First-principles data

Ca2W2N5 (C2/m), +4.5% shear strain between [010] and [001]
functional: PET-OMAD-S (machine-learned potential)
energy difference ΔE with respect to the unstrained lattice: 5.758 meV/atom
shear component of the stress tensor: 2.804 GPa

Ti5TaSb2 (P-4m2), +1% uniaxial strain along [001]
functional: DFT-r2SCAN
energy difference ΔE with respect to the unstrained lattice: 1.029 meV/atom
σ (uniaxial, tension positive): 1.814 GPa

InN (F-43m), +2.25% shear strain between [110] and [001]
functional: r²SCAN+D3(BJ)
energy difference ΔE with respect to the unstrained lattice: 2.025 meV/atom
shear component of the stress tensor: 1.881 GPa

CoNiIn12 (I4/mmm), +1.5% biaxial strain in the (110) plane, other dimensions held
functional: DFT-r2SCAN
remark: doubtful
energy difference ΔE with respect to the unstrained lattice: 3.963 meV/atom

In3S4 (Cmmm), -3% uniaxial strain along [010], other dimensions held
functional: DFT-PBEsol
remark: doubtful
energy difference ΔE with respect to the unstrained lattice: 8.419 meV/atom

Si2GeSn (P2/m), +1.5% biaxial strain in the (010) plane, other dimensions held
functional: GFN1-xTB (tight binding)
energy difference ΔE with respect to the unstrained lattice: 5.245 meV/atom
average in-plane normal stress (+ tensile, − compressive): 2.162 GPa

CO2-III, +0.75% biaxial strain in the (010) plane
functional: r²SCAN+D4
energy difference ΔE with respect to the unstrained lattice: 0.086 meV/atom
average in-plane normal stress (+ tensile, − compressive): 0.129 GPa

In2Ga3As3Sb2 (R3m), +0.75% uniaxial strain along [0001]
functional: optPBE-vdW
energy difference ΔE with respect to the unstrained lattice: 0.402 meV/atom
σ (uniaxial, tension positive): 0.630 GPa

Sn4Se3SC4N4F4 (Pm), -1.5% biaxial strain in the (001) plane
functional: r²SCAN+rVV10
energy difference ΔE with respect to the unstrained lattice: 1.030 meV/atom
average in-plane normal stress (+ tensile, − compressive): -0.482 GPa

β-Sn (I41/amd), +4.5% shear strain between [110] and [001]
functional: PET-OMAD-S (machine-learned potential)
energy difference ΔE with respect to the unstrained lattice: 2.736 meV/atom
shear component of the stress tensor: 0.738 GPa

Cu2SiSe4 (I-42m), +0.8% biaxial strain in the (110) plane
functional: SevenNet-0 (machine-learned potential)
energy difference ΔE with respect to the unstrained lattice: 0.533 meV/atom
average in-plane normal stress (+ tensile, − compressive): 0.463 GPa

rhombohedral Bi, -1.5% uniaxial strain along [11-20]
functional: DFT-r2SCAN
energy difference ΔE with respect to the unstrained lattice: 1.154 meV/atom
σ (uniaxial, tension positive): -0.685 GPa